Calculated properties

- amorphous HfO2 with 6.7 OH per 100 Å² of surface, reaction OctPO3H2 → C8H18O3P* + H* (by O-H scission; OctPO3H2 = octylphosphonic acid), 10 Pa gas pressure, 2.39 nm² cell: transition-state theory on r²SCAN+rVV10 (remark: this method missed its lab check on sticking probabilities; a lower path may exist; one patch of a glass that a learned potential made; the product can fall back, so it assumes a further step that takes 1 s; with estimated vibrations) log10 of the site-normalised net rate (s⁻¹) at 150 °C, parallel reactions not considered 4.2, log10 of the site-normalised net rate (s⁻¹) at 250 °C, parallel reactions not considered 3.6, log10 of the site-normalised net rate (s⁻¹) at 350 °C, parallel reactions not considered 2.9, log10 of the site-normalised net rate (s⁻¹) at 450 °C, parallel reactions not considered 0.8